Relaxed structures from a DFT study of Ag substituting for Cu at the (112)[1-10] symmetric tilt grain boundary in θ-CuAl2

They can include metastable forms and reference structures, such as a clean host or a free molecule. Learned potentials proposed many of the starting structures, and made any amorphous part.

A periodic cell (AgAl92Cu45), relaxed in r2SCAN with the first 26 atoms held:
138
Lattice="8.4873 4.8752 0 0 9.7504 0 0 0 24.1337" pbc="T T T"
Cu 2.206 10.492 0.028
Al 5.259 6.214 0.235
Cu 5.397 8.657 0.212
Al 5.373 11.349 0.301
Al 1.018 3.475 0.866
Al 1.043 8.431 1.056
Cu 7.33 7.245 1.544
Cu 3.241 7.186 1.645
Cu 7.439 12.091 1.563
Cu 3.236 2.311 1.651
Al 3.938 4.649 1.85
Al 6.684 4.675 1.794
Al 3.839 9.618 1.832
Al 6.823 9.653 1.849
Cu 1.075 7.252 22.241
Cu 5.279 7.357 22.188
Al 4.603 9.841 22.171
Cu 5.276 12.266 22.185
Cu 1.073 2.346 22.286
Al 7.438 8.477 22.813
Al 7.352 13.242 23.09
Al 3.236 3.047 23.456
Al 3.141 7.976 23.458
Al 8.261 5.855 23.911
Al 8.46 10.733 23.936
Cu 2.489 5.522 24.067
Al 1.086 1.108 2.404
Al 1.131 5.88 2.39
Al 5.323 7.296 3.083
Al 5.345 12.128 3.073
Cu 7.451 6.042 3.738
Al 2.422 3.536 3.82
Cu 3.231 6.007 3.812
Al 2.438 8.408 3.824
Al 8.253 8.428 3.777
Cu 3.22 10.895 3.83
Cu 7.491 10.932 3.79
Al 8.255 13.329 3.763
Al 5.349 4.734 4.455
Al 5.35 9.613 4.456
Al 1.094 1.224 5.211
Al 1.117 6.1 5.214
Cu 7.472 4.847 5.835
Al 6.707 7.279 5.85
Al 3.998 2.381 5.891
Cu 3.229 4.812 5.899
Al 3.995 7.255 5.897
Cu 3.228 9.694 5.899
Cu 7.469 9.717 5.852
Al 6.7 12.166 5.855
Al 1.099 3.568 6.509
Al 1.107 8.446 6.512
Al 5.355 4.917 7.28
Al 5.345 9.78 7.284
Al 8.259 6.13 7.926
Cu 7.478 8.507 7.924
Al 8.314 11.031 7.875
Cu 7.479 13.402 7.93
Cu 3.219 3.618 7.982
Al 2.476 6.076 7.986
Cu 3.233 8.489 7.988
Al 2.437 10.956 7.968
Al 5.353 7.235 8.634
Al 5.352 12.141 8.588
Al 1.078 3.682 9.298
Al 1.099 8.707 9.291
Al 6.742 9.935 9.73
Al 6.72 4.96 9.848
Al 3.885 9.732 10.025
Cu 3.196 2.374 10.105
Al 3.858 4.783 10.078
Cu 3.214 7.276 10.128
Cu 7.412 7.371 10.172
Cu 7.432 12.298 10.197
Al 1.046 6.141 10.645
Al 1.129 1.377 11.006
Al 5.261 11.687 11.344
Al 5.331 6.545 11.431
Al 0.122 3.907 11.846
Al 0.267 8.755 11.838
Ag 5.973 9.112 11.966
Cu 6.338 4.132 12.131
Cu 3.042 5.931 12.25
Al 3.194 8.376 12.339
Al 3.091 3.26 12.372
Al 7.512 11.197 12.935
Al 7.455 6.194 13.14
Cu 1.169 7.384 13.648
Cu 1.04 2.54 13.653
Cu 5.25 12.3 13.713
Cu 5.23 7.396 13.771
Al 4.623 4.991 13.899
Al 1.766 9.953 13.871
Al 1.68 4.976 13.957
Al 4.46 9.981 13.995
Al 7.375 8.736 14.49
Al 7.399 13.517 14.496
Al 3.139 2.504 15.152
Al 3.161 7.335 15.205
Cu 1.029 8.588 15.833
Al 0.226 1.299 15.861
Cu 0.998 3.689 15.888
Cu 5.263 3.723 15.907
Al 0.233 6.2 15.871
Al 6.04 6.207 15.907
Cu 5.263 8.623 15.906
Al 6.063 11.087 15.899
Al 3.138 5.002 16.549
Al 3.131 9.897 16.555
Al 7.371 8.527 17.312
Al 7.386 13.399 17.3
Cu 1.018 4.908 17.947
Al 1.778 7.346 17.945
Cu 1.01 9.779 17.93
Al 1.79 2.462 17.955
Cu 5.255 4.93 17.978
Al 4.49 7.375 17.979
Cu 5.258 9.818 17.992
Al 4.49 12.245 17.976
Al 7.382 6.18 18.599
Al 7.386 11.057 18.605
Al 3.138 4.848 19.381
Al 3.131 9.728 19.371
Cu 1.004 1.23 20.023
Al 0.204 3.608 20.003
Cu 1.005 6.109 20.022
Al 0.215 8.494 20.009
Al 6.039 3.678 20.058
Cu 5.261 6.146 20.057
Al 6.032 8.562 20.073
Cu 5.262 11.01 20.077
Al 3.128 2.498 20.695
Al 3.132 7.386 20.688
Al 7.382 5.937 21.383
Al 7.395 10.926 21.406
Al 1.728 4.746 21.915
Al 1.754 9.654 21.928
Al 4.545 4.926 22.082

A periodic cell (AgAl92Cu45), relaxed in r2SCAN with the first 26 atoms held:
138
Lattice="8.4873 4.8752 0 0 9.7504 0 0 0 24.1337" pbc="T T T"
Cu 2.206 10.492 0.028
Al 5.259 6.214 0.235
Cu 5.397 8.657 0.212
Al 5.373 11.349 0.301
Al 1.018 3.475 0.866
Al 1.043 8.431 1.056
Cu 7.33 7.245 1.544
Cu 3.241 7.186 1.645
Cu 7.439 12.091 1.563
Cu 3.236 2.311 1.651
Al 3.938 4.649 1.85
Al 6.684 4.675 1.794
Al 3.839 9.618 1.832
Al 6.823 9.653 1.849
Cu 1.075 7.252 22.241
Cu 5.279 7.357 22.188
Al 4.603 9.841 22.171
Cu 5.276 12.266 22.185
Cu 1.073 2.346 22.286
Al 7.438 8.477 22.813
Al 7.352 13.242 23.09
Al 3.236 3.047 23.456
Al 3.141 7.976 23.458
Al 8.261 5.855 23.911
Al 8.46 10.733 23.936
Cu 2.489 5.522 24.067
Al 1.088 1.108 2.403
Al 1.131 5.88 2.39
Al 5.322 7.297 3.083
Al 5.346 12.127 3.071
Cu 7.454 6.044 3.733
Al 2.422 3.536 3.825
Cu 3.231 6.004 3.813
Al 2.44 8.406 3.822
Al 8.254 8.429 3.778
Cu 3.222 10.897 3.83
Cu 7.491 10.931 3.792
Al 8.258 13.328 3.76
Al 5.35 4.734 4.448
Al 5.351 9.614 4.46
Al 1.098 1.231 5.209
Al 1.115 6.095 5.216
Cu 7.474 4.847 5.825
Al 6.711 7.284 5.848
Al 3.997 2.382 5.901
Cu 3.228 4.811 5.905
Al 3.997 7.251 5.891
Cu 3.231 9.695 5.895
Cu 7.47 9.72 5.855
Al 6.7 12.162 5.853
Al 1.107 3.574 6.526
Al 1.103 8.443 6.503
Al 5.353 4.907 7.26
Al 5.35 9.793 7.295
Al 8.306 6.148 7.877
Cu 7.485 8.529 7.929
Al 8.272 11.016 7.922
Cu 7.486 13.391 7.913
Cu 3.235 3.625 8.007
Al 2.442 6.073 7.986
Cu 3.215 8.481 7.966
Al 2.463 10.957 7.979
Al 5.347 7.258 8.578
Al 5.356 12.127 8.632
Al 1.098 3.727 9.33
Al 1.088 8.693 9.295
Al 6.697 5.04 9.713
Al 6.749 9.87 9.846
Al 3.928 9.695 9.99
Cu 3.212 2.361 10.122
Al 3.859 4.818 10.098
Cu 3.186 7.285 10.111
Cu 7.442 7.388 10.125
Cu 7.417 12.277 10.177
Al 1.048 6.157 10.798
Al 1.129 1.39 11.023
Al 5.352 6.795 11.329
Al 5.231 11.5 11.423
Al 0.226 8.77 11.83
Al 0.029 3.879 11.863
Ag 6.124 4.23 12.019
Cu 6.04 9.134 12.067
Cu 3.142 5.98 12.286
Al 3.206 8.426 12.3
Al 3.123 3.276 12.377
Al 7.463 11.131 12.992
Al 7.444 6.235 13.206
Cu 1.055 2.544 13.638
Cu 1.129 7.394 13.616
Cu 5.217 7.421 13.71
Cu 5.223 12.289 13.774
Al 1.627 4.986 13.881
Al 1.77 9.95 13.862
Al 4.514 9.964 13.953
Al 4.492 5.014 14.058
Al 7.339 8.741 14.48
Al 7.392 13.504 14.511
Al 3.124 2.498 15.171
Al 3.147 7.34 15.168
Cu 1.03 8.584 15.825
Al 0.237 1.304 15.853
Cu 0.992 3.706 15.865
Cu 5.272 3.717 15.943
Al 0.238 6.196 15.86
Al 6.053 6.221 15.915
Cu 5.244 8.613 15.9
Al 6.062 11.08 15.913
Al 3.132 9.889 16.544
Al 3.124 5.016 16.563
Al 7.367 8.53 17.297
Al 7.393 13.396 17.314
Al 1.782 2.467 17.942
Cu 1.011 4.907 17.942
Al 1.775 7.346 17.942
Cu 1.012 9.782 17.923
Cu 5.254 4.935 17.992
Al 4.484 7.374 17.98
Cu 5.254 9.815 17.989
Al 4.482 12.245 17.991
Al 7.383 6.187 18.598
Al 7.384 11.051 18.608
Al 3.135 4.85 19.386
Al 3.129 9.727 19.366
Cu 1.004 1.232 20.018
Al 0.202 3.609 20
Cu 1.004 6.109 20.02
Al 0.218 8.495 20.007
Al 6.042 3.679 20.064
Cu 5.261 6.149 20.062
Al 6.03 8.562 20.071
Cu 5.261 11.009 20.077
Al 3.126 2.498 20.694
Al 3.131 7.388 20.688
Al 7.384 5.939 21.383
Al 7.396 10.924 21.407
Al 1.724 4.745 21.916
Al 1.757 9.656 21.925
Al 4.542 4.927 22.084

A periodic cell (AgAl92Cu45), relaxed in r2SCAN with the first 26 atoms held:
138
Lattice="8.4873 4.8752 0 0 9.7504 0 0 0 24.1337" pbc="T T T"
Cu 2.206 10.492 0.028
Al 5.259 6.214 0.235
Cu 5.397 8.657 0.212
Al 5.373 11.349 0.301
Al 1.018 3.475 0.866
Al 1.043 8.431 1.056
Cu 7.33 7.245 1.544
Cu 3.241 7.186 1.645
Cu 7.439 12.091 1.563
Cu 3.236 2.311 1.651
Al 3.938 4.649 1.85
Al 6.684 4.675 1.794
Al 3.839 9.618 1.832
Al 6.823 9.653 1.849
Cu 1.075 7.252 22.241
Cu 5.279 7.357 22.188
Al 4.603 9.841 22.171
Cu 5.276 12.266 22.185
Cu 1.073 2.346 22.286
Al 7.438 8.477 22.813
Al 7.352 13.242 23.09
Al 3.236 3.047 23.456
Al 3.141 7.976 23.458
Al 8.261 5.855 23.911
Al 8.46 10.733 23.936
Cu 2.489 5.522 24.067
Al 1.083 1.109 2.403
Al 1.128 5.88 2.391
Al 5.321 7.292 3.084
Al 5.344 12.121 3.073
Cu 7.448 6.036 3.736
Al 2.415 3.529 3.818
Cu 3.226 6.001 3.811
Al 2.434 8.402 3.822
Al 8.248 8.42 3.782
Cu 3.215 10.889 3.829
Cu 7.487 10.923 3.794
Al 8.252 13.32 3.762
Al 5.343 4.727 4.443
Al 5.345 9.607 4.463
Al 1.089 1.211 5.209
Al 1.109 6.083 5.217
Cu 7.463 4.828 5.828
Al 3.99 2.367 5.889
Cu 3.217 4.798 5.896
Al 3.988 7.247 5.888
Al 6.704 7.267 5.856
Cu 3.225 9.685 5.898
Cu 7.463 9.702 5.856
Al 6.691 12.147 5.855
Al 1.089 3.549 6.519
Al 1.097 8.427 6.51
Al 5.343 4.882 7.249
Al 5.347 9.764 7.306
Al 8.25 6.088 7.897
Cu 7.472 8.504 7.938
Al 8.273 10.998 7.903
Cu 7.476 13.371 7.925
Cu 3.217 3.595 7.979
Al 2.447 6.07 7.969
Cu 3.21 8.483 7.98
Al 2.436 10.945 7.973
Al 5.303 7.207 8.582
Al 5.347 12.111 8.613
Al 1.118 3.676 9.307
Al 1.087 8.758 9.301
Al 6.549 4.874 9.788
Al 6.743 9.91 9.838
Al 3.931 9.702 10.02
Cu 3.234 2.359 10.117
Al 3.788 4.794 10.074
Cu 3.204 7.29 10.122
Cu 7.411 12.299 10.221
Ag 7.432 7.302 10.293
Al 1.033 6.162 10.577
Al 1.296 1.368 11.202
Al 5.261 11.583 11.405
Al 5.258 6.556 11.468
Al 0.269 8.759 11.846
Al 0.16 4.014 11.922
Cu 6.06 9.109 12.037
Cu 6.336 4.128 12.124
Cu 2.97 5.933 12.228
Al 3.247 8.39 12.332
Al 3.135 3.292 12.382
Al 7.492 11.198 12.929
Al 7.465 6.228 13.107
Cu 1.08 2.552 13.666
Cu 1.18 7.388 13.65
Cu 5.283 7.471 13.748
Cu 5.256 12.335 13.728
Al 4.65 5.047 13.881
Al 1.832 9.957 13.888
Al 4.575 9.988 13.92
Al 1.758 4.995 14.032
Al 7.385 8.77 14.472
Al 7.421 13.543 14.481
Al 3.165 2.515 15.172
Al 3.188 7.359 15.193
Cu 1.045 8.603 15.827
Al 0.241 1.307 15.852
Cu 1.001 3.695 15.898
Cu 5.28 3.758 15.9
Al 0.234 6.217 15.873
Al 6.056 6.236 15.905
Cu 5.274 8.647 15.906
Al 6.067 11.113 15.903
Al 3.148 9.907 16.547
Al 3.152 5.027 16.559
Al 7.379 8.542 17.307
Al 7.398 13.415 17.294
Cu 1.025 4.922 17.948
Al 1.785 7.357 17.945
Cu 1.022 9.79 17.927
Al 1.797 2.471 17.957
Cu 5.266 4.945 17.979
Al 4.499 7.391 17.976
Cu 5.268 9.834 17.99
Al 4.499 12.264 17.974
Al 7.391 6.195 18.598
Al 7.394 11.073 18.606
Al 3.144 4.854 19.385
Al 3.137 9.735 19.368
Cu 1.008 1.236 20.021
Al 0.206 3.615 20
Cu 1.009 6.116 20.024
Al 0.221 8.501 20.005
Al 6.045 3.685 20.059
Cu 5.265 6.154 20.057
Al 6.035 8.571 20.075
Cu 5.266 11.017 20.077
Al 3.13 2.503 20.695
Al 3.135 7.394 20.688
Al 7.385 5.938 21.382
Al 7.398 10.928 21.406
Al 1.727 4.747 21.916
Al 1.757 9.656 21.927
Al 4.545 4.928 22.08

A periodic cell (AgAl92Cu45), relaxed in r2SCAN with the first 26 atoms held:
138
Lattice="8.4873 4.8752 0 0 9.7504 0 0 0 24.1337" pbc="T T T"
Cu 2.206 10.492 0.028
Al 5.259 6.214 0.235
Cu 5.397 8.657 0.212
Al 5.373 11.349 0.301
Al 1.018 3.475 0.866
Al 1.043 8.431 1.056
Cu 7.33 7.245 1.544
Cu 3.241 7.186 1.645
Cu 7.439 12.091 1.563
Cu 3.236 2.311 1.651
Al 3.938 4.649 1.85
Al 6.684 4.675 1.794
Al 3.839 9.618 1.832
Al 6.823 9.653 1.849
Cu 1.075 7.252 22.241
Cu 5.279 7.357 22.188
Al 4.603 9.841 22.171
Cu 5.276 12.266 22.185
Cu 1.073 2.346 22.286
Al 7.438 8.477 22.813
Al 7.352 13.242 23.09
Al 3.236 3.047 23.456
Al 3.141 7.976 23.458
Al 8.261 5.855 23.911
Al 8.46 10.733 23.936
Cu 2.489 5.522 24.067
Al 1.084 1.11 2.404
Al 1.128 5.879 2.392
Al 5.321 7.296 3.085
Al 5.344 12.127 3.073
Cu 7.449 6.042 3.737
Al 2.417 3.535 3.82
Cu 3.227 6.005 3.811
Al 2.435 8.406 3.821
Al 8.249 8.428 3.782
Cu 3.216 10.896 3.828
Cu 7.487 10.929 3.794
Al 8.252 13.328 3.764
Al 5.345 4.734 4.451
Al 5.347 9.614 4.46
Al 1.09 1.228 5.211
Al 1.11 6.095 5.218
Cu 7.467 4.848 5.832
Al 3.99 2.379 5.893
Cu 3.22 4.809 5.899
Al 3.993 7.25 5.888
Al 6.708 7.281 5.857
Cu 3.223 9.693 5.892
Cu 7.464 9.716 5.861
Al 6.693 12.164 5.854
Al 1.091 3.565 6.524
Al 1.095 8.442 6.505
Al 5.346 4.91 7.272
Al 5.346 9.779 7.295
Al 8.258 6.136 7.923
Cu 7.474 8.519 7.945
Al 8.271 11.024 7.908
Cu 7.471 13.401 7.923
Cu 3.213 3.62 7.988
Al 2.446 6.07 7.981
Cu 3.222 8.479 7.964
Al 2.438 10.952 7.965
Al 5.349 7.239 8.61
Al 5.347 12.129 8.598
Al 1.079 3.697 9.323
Al 1.096 8.702 9.28
Al 6.691 4.98 9.818
Al 6.771 9.892 9.843
Al 3.95 9.705 9.975
Cu 3.204 2.356 10.093
Al 3.878 4.785 10.072
Cu 3.204 7.276 10.102
Cu 7.399 7.382 10.185
Cu 7.389 12.301 10.19
Al 1.023 6.167 10.681
Al 1.136 1.425 11.02
Al 5.331 6.638 11.394
Al 5.232 11.591 11.367
Al 0.177 8.863 11.769
Al 0.044 3.927 11.876
Cu 5.989 9.085 11.979
Cu 6.247 4.156 12.076
Cu 3.074 5.917 12.212
Al 3.115 3.262 12.349
Al 3.316 8.421 12.28
Al 7.347 11.11 12.947
Al 7.438 6.224 13.099
Ag 1.153 7.336 13.539
Cu 1.045 2.54 13.629
Cu 5.255 7.449 13.73
Cu 5.237 12.332 13.711
Al 1.841 9.986 13.843
Al 4.64 5.027 13.899
Al 4.576 9.983 13.927
Al 1.786 4.901 13.999
Al 7.373 8.735 14.481
Al 7.359 13.568 14.48
Al 3.149 2.497 15.149
Al 3.214 7.335 15.263
Al 0.237 1.283 15.831
Cu 1.032 8.596 15.827
Cu 0.991 3.668 15.893
Cu 5.265 3.73 15.908
Al 0.231 6.164 15.901
Al 6.049 6.223 15.903
Cu 5.273 8.636 15.902
Al 6.069 11.1 15.901
Al 3.138 9.899 16.536
Al 3.14 4.988 16.561
Al 7.372 8.525 17.314
Al 7.393 13.393 17.292
Al 1.781 7.343 17.94
Cu 1.014 9.777 17.925
Al 1.79 2.452 17.952
Cu 1.024 4.897 17.955
Cu 5.262 4.931 17.979
Al 4.498 7.38 17.981
Cu 5.261 9.823 17.989
Al 4.489 12.249 17.978
Al 7.386 6.178 18.596
Al 7.391 11.056 18.61
Al 3.143 4.845 19.387
Al 3.133 9.727 19.363
Cu 1.005 1.226 20.02
Al 0.206 3.604 20.005
Cu 1.009 6.109 20.023
Al 0.22 8.492 20.005
Al 6.043 3.679 20.059
Cu 5.263 6.147 20.057
Al 6.035 8.564 20.074
Cu 5.264 11.01 20.077
Al 3.127 2.494 20.695
Al 3.134 7.388 20.688
Al 7.385 5.938 21.382
Al 7.398 10.926 21.407
Al 1.728 4.745 21.916
Al 1.757 9.654 21.926
Al 4.546 4.926 22.082

A periodic cell (AgAl92Cu45), relaxed in r2SCAN with the first 26 atoms held:
138
Lattice="8.4873 4.8752 0 0 9.7504 0 0 0 24.1337" pbc="T T T"
Cu 2.206 10.492 0.028
Al 5.259 6.214 0.235
Cu 5.397 8.657 0.212
Al 5.373 11.349 0.301
Al 1.018 3.475 0.866
Al 1.043 8.431 1.056
Cu 7.33 7.245 1.544
Cu 3.241 7.186 1.645
Cu 7.439 12.091 1.563
Cu 3.236 2.311 1.651
Al 3.938 4.649 1.85
Al 6.684 4.675 1.794
Al 3.839 9.618 1.832
Al 6.823 9.653 1.849
Cu 1.075 7.252 22.241
Cu 5.279 7.357 22.188
Al 4.603 9.841 22.171
Cu 5.276 12.266 22.185
Cu 1.073 2.346 22.286
Al 7.438 8.477 22.813
Al 7.352 13.242 23.09
Al 3.236 3.047 23.456
Al 3.141 7.976 23.458
Al 8.261 5.855 23.911
Al 8.46 10.733 23.936
Cu 2.489 5.522 24.067
Al 1.086 1.109 2.404
Al 1.128 5.882 2.391
Al 5.321 7.29 3.084
Al 5.344 12.126 3.073
Cu 7.451 6.037 3.736
Al 2.419 3.534 3.823
Cu 3.227 6 3.812
Al 2.435 8.402 3.823
Al 8.25 8.421 3.777
Cu 3.218 10.893 3.83
Cu 7.487 10.926 3.792
Al 8.254 13.322 3.765
Al 5.346 4.731 4.456
Al 5.346 9.607 4.453
Al 1.093 1.218 5.212
Al 1.111 6.087 5.214
Cu 7.47 4.838 5.83
Al 6.703 7.267 5.849
Al 3.992 2.38 5.891
Cu 3.224 4.81 5.907
Al 3.989 7.244 5.894
Cu 3.222 9.687 5.894
Cu 7.464 9.703 5.851
Al 6.7 12.154 5.86
Al 1.104 3.561 6.524
Al 1.096 8.427 6.519
Al 5.354 4.904 7.282
Al 5.341 9.759 7.274
Al 8.275 6.12 7.91
Cu 7.488 8.493 7.926
Al 8.27 10.976 7.9
Cu 7.48 13.399 7.922
Cu 3.22 3.63 8.003
Al 2.439 6.071 8.002
Cu 3.211 8.471 7.969
Al 2.444 10.967 7.965
Al 5.345 7.241 8.609
Al 5.306 12.103 8.575
Al 1.088 3.749 9.339
Al 1.126 8.752 9.316
Al 6.692 5.017 9.822
Al 6.63 9.777 9.79
Al 3.88 9.716 9.988
Cu 3.215 2.387 10.122
Al 3.879 4.815 10.112
Cu 3.221 7.285 10.126
Cu 7.437 7.377 10.162
Ag 7.418 12.227 10.274
Al 1.158 6.126 10.887
Al 1.154 1.427 11.045
Al 5.365 6.699 11.384
Al 5.183 11.5 11.463
Al 0.025 3.903 11.868
Al 0.239 8.862 11.904
Cu 6.242 4.195 12.106
Cu 6.044 9.109 12.059
Cu 3.166 6.024 12.347
Al 3.228 8.459 12.299
Al 3.133 3.314 12.377
Al 7.459 11.143 13.027
Al 7.444 6.225 13.135
Cu 1.062 2.553 13.636
Cu 1.159 7.406 13.62
Cu 5.229 7.439 13.722
Cu 5.253 12.336 13.744
Al 1.649 4.995 13.894
Al 1.83 9.978 13.898
Al 4.559 9.988 13.944
Al 4.645 5.011 13.956
Al 7.355 8.728 14.478
Al 7.395 13.541 14.489
Al 3.145 2.518 15.165
Al 3.163 7.341 15.17
Al 0.237 1.316 15.845
Cu 1.037 8.6 15.822
Cu 1.003 3.717 15.864
Cu 5.271 3.737 15.933
Al 0.247 6.211 15.859
Al 6.055 6.232 15.918
Cu 5.257 8.629 15.897
Al 6.073 11.101 15.913
Al 3.138 5.025 16.549
Al 3.142 9.903 16.544
Al 7.376 8.539 17.299
Al 7.398 13.41 17.3
Al 1.784 2.475 17.941
Cu 1.018 4.917 17.939
Al 1.78 7.356 17.939
Cu 1.017 9.792 17.921
Cu 5.261 4.943 17.989
Al 4.49 7.384 17.979
Cu 5.261 9.824 17.987
Al 4.486 12.256 17.986
Al 7.388 6.196 18.597
Al 7.389 11.066 18.605
Al 3.138 4.856 19.38
Al 3.133 9.732 19.366
Cu 1.007 1.236 20.018
Al 0.206 3.615 19.998
Cu 1.007 6.115 20.018
Al 0.221 8.501 20.003
Al 6.045 3.684 20.063
Cu 5.264 6.152 20.061
Al 6.033 8.567 20.072
Cu 5.263 11.014 20.076
Al 3.128 2.503 20.693
Al 3.133 7.392 20.689
Al 7.387 5.941 21.381
Al 7.397 10.925 21.405
Al 1.727 4.748 21.913
Al 1.757 9.657 21.925
Al 4.544 4.928 22.082

A periodic cell (AgAl92Cu45), relaxed in r2SCAN with the first 26 atoms held:
138
Lattice="8.4873 4.8752 0 0 9.7504 0 0 0 24.1337" pbc="T T T"
Cu 2.206 10.492 0.028
Al 5.259 6.214 0.235
Cu 5.397 8.657 0.212
Al 5.373 11.349 0.301
Al 1.018 3.475 0.866
Al 1.043 8.431 1.056
Cu 7.33 7.245 1.544
Cu 3.241 7.186 1.645
Cu 7.439 12.091 1.563
Cu 3.236 2.311 1.651
Al 3.938 4.649 1.85
Al 6.684 4.675 1.794
Al 3.839 9.618 1.832
Al 6.823 9.653 1.849
Cu 1.075 7.252 22.241
Cu 5.279 7.357 22.188
Al 4.603 9.841 22.171
Cu 5.276 12.266 22.185
Cu 1.073 2.346 22.286
Al 7.438 8.477 22.813
Al 7.352 13.242 23.09
Al 3.236 3.047 23.456
Al 3.141 7.976 23.458
Al 8.261 5.855 23.911
Al 8.46 10.733 23.936
Cu 2.489 5.522 24.067
Al 1.085 1.108 2.401
Al 1.129 5.878 2.39
Al 5.322 7.295 3.083
Al 5.346 12.128 3.07
Cu 7.452 6.041 3.736
Al 2.421 3.537 3.819
Cu 3.229 6.005 3.81
Al 2.438 8.407 3.819
Al 8.253 8.428 3.775
Cu 3.219 10.899 3.825
Cu 7.491 10.931 3.793
Al 8.256 13.328 3.764
Al 5.349 4.734 4.452
Al 5.352 9.615 4.455
Al 1.093 1.226 5.207
Al 1.117 6.096 5.214
Cu 7.471 4.844 5.834
Al 4.002 2.381 5.886
Cu 3.23 4.81 5.896
Al 4.003 7.253 5.878
Al 6.712 7.279 5.851
Cu 3.231 9.699 5.884
Cu 7.471 9.714 5.855
Al 6.698 12.167 5.855
Al 1.103 3.565 6.512
Al 1.099 8.445 6.501
Al 5.36 4.904 7.282
Al 5.358 9.785 7.287
Al 8.266 6.128 7.911
Cu 3.224 8.49 7.942
Cu 7.484 8.511 7.932
Al 8.271 11.02 7.888
Cu 7.48 13.402 7.938
Cu 3.231 3.612 7.981
Al 2.465 6.069 7.964
Al 2.45 10.96 7.961
Al 5.365 7.241 8.593
Al 5.365 12.126 8.617
Al 1.104 3.627 9.302
Al 1.109 8.744 9.282
Al 6.776 9.874 9.836
Al 6.765 4.974 9.876
Al 3.986 9.723 9.941
Al 3.963 4.782 10.028
Cu 3.226 2.362 10.112
Cu 3.224 7.317 10.058
Cu 7.441 7.375 10.161
Cu 7.414 12.288 10.21
Al 1.02 6.118 10.476
Al 1.152 1.386 11.055
Al 5.383 6.705 11.354
Al 5.258 11.575 11.393
Al 0.074 3.919 11.847
Al 0.298 8.728 11.831
Cu 6.042 9.134 12.029
Cu 6.354 4.088 12.119
Ag 3.015 5.97 12.263
Al 3.26 8.526 12.251
Al 3.113 3.203 12.395
Al 7.504 11.172 12.896
Al 7.443 6.176 13.117
Cu 1.031 2.515 13.641
Cu 1.131 7.399 13.694
Cu 5.261 7.445 13.708
Cu 5.261 12.302 13.731
Al 4.715 4.983 13.907
Al 1.812 9.947 13.891
Al 4.56 9.977 13.946
Al 1.602 4.937 13.995
Al 7.361 8.74 14.462
Al 7.407 13.504 14.498
Al 3.14 2.5 15.16
Al 3.178 7.334 15.187
Cu 1.039 8.588 15.844
Al 0.223 1.286 15.856
Cu 0.982 3.667 15.903
Cu 5.266 3.724 15.922
Al 0.221 6.2 15.903
Al 6.04 6.217 15.913
Cu 5.263 8.617 15.896
Al 6.06 11.09 15.915
Al 3.134 5.007 16.547
Al 3.141 9.896 16.546
Al 7.364 8.526 17.31
Al 7.388 13.403 17.311
Cu 1.016 9.776 17.932
Al 1.788 2.457 17.958
Cu 1.016 4.902 17.955
Cu 5.254 4.93 17.987
Al 1.783 7.341 17.954
Al 4.491 7.375 17.977
Cu 5.257 9.815 17.989
Al 4.484 12.246 17.983
Al 7.383 6.181 18.602
Al 7.386 11.054 18.61
Al 3.137 4.847 19.382
Al 3.133 9.726 19.37
Cu 1.004 1.227 20.023
Al 0.203 3.605 20.006
Cu 1.004 6.108 20.027
Al 0.218 8.492 20.012
Al 6.041 3.678 20.061
Cu 5.261 6.146 20.06
Al 6.031 8.561 20.072
Cu 5.262 11.008 20.078
Al 3.128 2.496 20.696
Al 3.131 7.386 20.69
Al 7.383 5.939 21.384
Al 7.394 10.926 21.409
Al 1.727 4.745 21.917
Al 1.757 9.654 21.929
Al 4.544 4.926 22.083
